First-principles data

the reaction Ti(CH3CH(CH3)O)2(NH)* + H* → Ti(CH3CH(CH3)O)(NH)* + CH3CH(CH3)OH* on N/Ti-terminated TiN(100) was studied in r2SCAN+rVV10//rev-vdW-DF2 (remark: this method puts whole depositions too far uphill), where its reaction energy with each species adsorbed separately equals 1.59 eV.